crystal; space group; case; functional; result
Ga3Al5N7P; P3m1; -; PBEsol; mean atomic volume 11.7 Å³ per atom
Ba₄CuAgSi₆; Fmm2; -; PBEsol; elastic Debye temperature θ_D 321.6 K
Ir4CuAl3; Pmmm; -; PBEsol; elastic Debye temperature θ_D 400.3 K
Sr₂Ca₃Pt₂; C2/m; -; HSE06; mean atomic volume 32.2 Å³ per atom
InGa₄P₄Sb; Cm; -; r2SCAN; m_h* (harmonic average over directions) 0.192 m0
CrTi₂Te₄; C2/m; ferromagnetic alignment; PBEsol; "lattice parameter a 14.09 Å; lattice parameter b 3.756 Å; unit-cell parameter c 6.741 Å; ρ 6.896 g/cm3; avg. NN distance r_NN 2.698 Å"
Ni3Ag2PtCu9; Cm; -; PBEsol; "near-Fermi-level density of states (DOS, window half-width ≈ 0.4 eV) 0.670 states/eV per atom; degree of spin polarisation around E_F -15.78 %; largest local magnetic moment (spin contribution) 0.232 μ_B"
Zn₂OCl₂; Fddd; [001] axis strained uniaxially by +0.5%; LDA; electron band mass 0.30 m0
InGaS₂Se; Cm; -; HSE06; electron band mass 0.22 m0
Hf₄Se₂TeS₅; Cm; -; r2SCAN+rVV10; average distance from the Hf site to its 6 nearest neighbors 2.616 Å
AgNi2AlTe4; I-42m; on the lattice of AgZn2AlTe4; r2SCAN; "C33 45.10 GPa; C44 19.12 GPa; isotropic Poisson ratio (VRH) 0.302; v_L (polycrystal) 3.159 km/s; speed of sound (shear waves, polycrystal) 1.681 km/s; elastic Debye temperature θ_D 180.7 K"
FeRuN₄; P2₁2₁2; -; HSEsol; near-Fermi-level density of states (DOS, window half-width ≈ 0.4 eV) 0.175 states/eV per atom
LuAgSi; P6̄2m; -; r2SCAN; calculated energy gap 0.00 eV
Ca₂CdZnSe₄; I4̄2m; -; r2SCAN; mean atomic volume 30.3 Å³ per atom
PtZn₂Sn; P6₃/mmc; -; r2SCAN; ΔH_f -0.22 eV per atom
AgLi₂IrH₆; P3̄m1; (0001)-plane biaxial strain: +1%; PET-MAD-S 1.6+D3(BJ) (machine-learned potential); mean atomic volume 10.2 Å³ per atom